Simulation summary

Q: What does r2SCAN give for Cu2Sr2SbP (P-6m2, #187)?
A: The colour CIELAB (L*) is 74, the colour CIELAB (a*) is -1, the colour CIELAB (b*) is 3 and the colour CIELAB (C*) is 3.

Task: estimate the r2SCAN result for Sn3RhRu2Mg3 (P-62m, #189).
Answer: plasma frequency 3.57 eV, rms Fermi velocity 4.37 ×10⁵ m/s, resistivity times mean free path 17.8 ×10⁻¹⁶ Ω m², lowest plasma frequency 3.09 eV, highest plasma frequency 3.79 eV and resistivity times mean free path along best axis 16.2 ×10⁻¹⁶ Ω m²

Task: estimate the r2SCAN+U result for SrVO3 (Cmcm).
Answer: net magnetic moment 0.20 μB/atom

Q: What does r2SCAN give for Sc5Sb3 (Pnma, #62)?
A: The elastic constant (C11) is 127 GPa, the elastic constant (C12) is 51.1 GPa, the elastic constant (C13) is 43.8 GPa, the elastic constant (C22) is 147 GPa, the elastic constant (C23) is 52.3 GPa and the elastic constant (C33) is 135 GPa.

Task: estimate the r2SCAN result for InSb(P2O7)2 (Pna21).
Answer: quadrupole coupling size (Sb) 45.5 MHz and highest NQR line (Sb) 13.4 MHz

Q: What does HSE06 give for MgGeF6 (Fm-3m)?
A: The theoretical least direct gap is 8.37 eV and the theoretical band gap with spin-orbit coupling is 8.36 eV.

Task: estimate the r2SCAN+rVV10 result for Na2K2TeS (P4mm, #99).
Answer: field gradient Vzz (Na) 0.43 ×10²¹ V/m², field gradient's asymmetry (Na) 0.88, quadrupole coupling size (Na) 1.09 MHz, highest NQR line (Na) 0.612 MHz, field gradient Vzz (Te) 8.73 ×10²¹ V/m² and field gradient's asymmetry (Te) 0.00

Q: What does r2SCAN shifted to the HSE06 gap give for Os2CaO6 (P-31m, #162)?
A: The refractive index at long wavelengths is 2.46, the electronic permittivity is 6.03, the refractive index at 589 nm is 2.80, the birefringence at long wavelengths is 0.491, the birefringence at 589 nm is 0.741 and the onset of direct absorption at 1 per μm is 2.70 eV.

Task: estimate the r2SCAN result for AlZnCa4 (P4/mmm, #123).
Answer: permittivity at 633 nm (ε1) -9.7 and permittivity at 633 nm (ε2) 7.8

Q: What does r2SCAN+rVV10 give for C12H18Cl4N2 (P-1, #2)?
A: The mean Bader basin volume (C) is 9.3 Å³, the mean Bader basin volume (H) is 6.2 Å³, the mean Bader basin volume (N) is 11.1 Å³ and the mean Bader basin volume (Cl) is 31.0 Å³.

Task: estimate the r2SCAN result for SnScF5 (C2/c, #15).
Answer: theoretical least direct gap 4.06 eV and theoretical band gap with spin-orbit coupling 4.00 eV

Task: estimate the r2SCAN result for AlBiO3 (R3m, #160).
Answer: electrons per atom (filled shells, O 2p) 5.1 and band centre from the valence band top (filled shells, O 2p) -2.58 eV

Task: estimate the r2SCAN result for Cr5Mo3 (Cmmm, #65).
Answer: states at the Fermi level 0.29 per eV per atom

Q: What does r2SCAN give for Mo2NpNaO8 (I-4, #82)?
A: The electron density of states mass is 4.3 m_e, the effective density of conduction states at 300 K is 2.3e+20 per cm³, the distance to the next conduction band of its spin is 0.15 eV, the hole mass is 7.9 m_e, the hole density of states mass is 7.3 m_e and the effective density of valence states at 300 K is 5e+20 per cm³.

Q: What does r2SCAN+U give for MoInZnF6 (P312, #149)?
A: The effective density of valence states at 300 K is 8.7e+19 per cm³, the distance to the next valence band of its spin is 0.50 eV and the distance to the valence top of the other spin is 0.35 eV.

Q: What does r2SCAN give for Co4Fe3 (Cm, #8)?
A: The volume is 11.3 Å³/atom.

Q: What does r2SCAN give for NiRh4Zn3 (Pmmm)?
A: The plasma frequency is 4.35 eV, the rms Fermi velocity is 3.91 ×10⁵ m/s, the resistivity times mean free path is 11.2 ×10⁻¹⁶ Ω m², the lowest plasma frequency is 2.36 eV, the highest plasma frequency is 5.74 eV and the resistivity times mean free path along best axis is 6.55 ×10⁻¹⁶ Ω m².

Task: estimate the r2SCAN result for Ta2TiMg2N6 (C2/m, #12).
Answer: nearest neighbours (Ti–N) 2.01 Å, nearest neighbours (Ta–N) 2.06 Å and nearest neighbours (Mg–N) 2.20 Å

Q: What does r2SCAN give for In2CrZr6 (P-62m, #189)?
A: The plasma frequency is 1.64 eV, the rms Fermi velocity is 1.71 ×10⁵ m/s, the resistivity times mean free path is 34.3 ×10⁻¹⁶ Ω m², the lowest plasma frequency is 1.22 eV, the highest plasma frequency is 2.27 eV and the resistivity times mean free path along best axis is 19.4 ×10⁻¹⁶ Ω m².

Task: estimate the r2SCAN result for Nb2NiPd (P4/mmm).
Answer: permittivity at 633 nm (ε1) -12 and permittivity at 633 nm (ε2) 21

Task: estimate the r2SCAN result for AlGa3Mg4Sr2 (P-4m2, #115).
Answer: unscreened plasma energy of free electrons 4.84 eV, least unscreened plasma energy over polarisations 3.56 eV, lowest plasmon 11.48 eV, plasmonic quality −ε1/ε2 at 633 nm 0.22, sunlight absorbed by an opaque piece 36 % and daylight through a 10 nm film 30 %

Task: estimate the r2SCAN result for CuNb2O6 (copper niobate) (C2, #5).
Answer: gap slope with pressure -7.0 meV/GPa, theoretical gap slope with log volume 1.30 eV, log moment slope with log volume 0.06 and hydrostatic bulk modulus 187 GPa

Q: What does r2SCAN+rVV10 give for SnSbSe4 (C2/m)?
A: The electrons per atom (filled shells, Se 4p) is 4.4 and the band centre from the Fermi level (filled shells, Se 4p) is -2.77 eV.

Q: What does r2SCAN give for Cs3KHg2F8 (P-3m1)?
A: The distance to the next valence band is 0.00 eV.